DFT results

G0W0@r²SCAN (with r²SCAN's spin-orbit coupling added) predicts that Cs2NaIrI6 [Fm-3m] has a calculated Eg^dir (G0W0+SOC) of 2.19 eV and a smallest vertical gap minus band gap by single-shot GW including spin-orbit effects of 0.00 eV.

G0W0@r²SCAN (without spin-orbit coupling, for such light atoms) predicts that tetragonal lithium orthovanadate (Li3VO4) [I-42m, No. 121] has a calculated Eg^dir (G0W0+SOC) of 7.00 eV and a smallest vertical gap minus band gap by single-shot GW including spin-orbit effects of 0.09 eV.

G0W0@r²SCAN (with r²SCAN's spin-orbit coupling added) gives SrBiO2Cl [Cmcm] a calculated Eg^dir (G0W0+SOC) of 5.02 eV and a smallest vertical gap minus band gap by single-shot GW including spin-orbit effects of 0.06 eV.

G0W0@r²SCAN (with r²SCAN's spin-orbit coupling added) predicts that monoclinic Rb2MgHfO4 [P2/m, No. 10] has a calculated Eg^dir (G0W0+SOC) of 5.71 eV and a smallest vertical gap minus band gap by single-shot GW including spin-orbit effects of 0.07 eV.

G0W0@r²SCAN (with r²SCAN's spin-orbit coupling added) predicts that rhombohedral tin thiohypodiphosphate (Sn2P2S6) [R-3, No. 148] has a calculated Eg^dir (G0W0+SOC) of 2.63 eV and a smallest vertical gap minus band gap by single-shot GW including spin-orbit effects of 0.27 eV.

G0W0@r²SCAN (with r²SCAN's spin-orbit coupling added) gives wurtzite magnesium telluride a calculated Eg^dir (G0W0+SOC) of 3.82 eV and a smallest vertical gap minus band gap by single-shot GW including spin-orbit effects of 0.00 eV.

G0W0@r²SCAN (with r²SCAN's spin-orbit coupling added) predicts that tetragonal sodium lanthanum oxide (NaLaO2) [I4_1/amd, No. 141] has a calculated Eg^dir (G0W0+SOC) of 5.20 eV and a smallest vertical gap minus band gap by single-shot GW including spin-orbit effects of 0.00 eV.

G0W0@r²SCAN gives orthorhombic potassium octahydrotriborate (KB3H8) [Cmcm, No. 63] a calculated Eg^dir (G0W0+SOC) of 9.16 eV and a smallest vertical gap minus band gap by single-shot GW including spin-orbit effects of 0.13 eV.

G0W0@r²SCAN predicts that Al(OH)3 [P212121] has a calculated Eg^dir (G0W0+SOC) of 9.69 eV and a smallest vertical gap minus band gap by single-shot GW including spin-orbit effects of 0.03 eV.

G0W0@r²SCAN (with r²SCAN's spin-orbit coupling added) predicts that monoclinic Ba2B5O9Cl [C2, No. 5] has a calculated Eg^dir (G0W0+SOC) of 8.09 eV and a smallest vertical gap minus band gap by single-shot GW including spin-orbit effects of 0.18 eV.

G0W0@r²SCAN (with r²SCAN's spin-orbit coupling added) gives Pb2Hg4CdF10 [I4/mmm] a calculated Eg^dir (G0W0+SOC) of 4.68 eV and a smallest vertical gap minus band gap by single-shot GW including spin-orbit effects of 0.74 eV.

G0W0@r²SCAN (with r²SCAN's spin-orbit coupling added) gives triclinic PdBrCl [P-1, No. 2] a calculated Eg^dir (G0W0+SOC) of 2.55 eV and a smallest vertical gap minus band gap by single-shot GW including spin-orbit effects of 0.41 eV.

G0W0@r²SCAN (with r²SCAN's spin-orbit coupling added) predicts that trigonal ordered Ba0.5Sr0.5HgO2 [P-3m1, No. 164] has a calculated Eg^dir (G0W0+SOC) of 4.64 eV and a smallest vertical gap minus band gap by single-shot GW including spin-orbit effects of 0.07 eV.

G0W0@r²SCAN (with r²SCAN's spin-orbit coupling added) gives tetragonal ordered AgIn0.5Ga0.5Te2 [I-4, No. 82] a calculated Eg^dir (G0W0+SOC) of 0.99 eV and a smallest vertical gap minus band gap by single-shot GW including spin-orbit effects of 0.00 eV.

G0W0@r²SCAN (with r²SCAN's spin-orbit coupling added) predicts that orthorhombic Cs2P2S6 [Immm, No. 71] has a calculated Eg^dir (G0W0+SOC) of 3.96 eV and a smallest vertical gap minus band gap by single-shot GW including spin-orbit effects of 0.00 eV.

G0W0@r²SCAN (with r²SCAN's spin-orbit coupling added) predicts that PbSb2O6-type strontium metaantimonate [P-31m, No. 162] has a calculated Eg^dir (G0W0+SOC) of 5.95 eV and a smallest vertical gap minus band gap by single-shot GW including spin-orbit effects of 0.26 eV.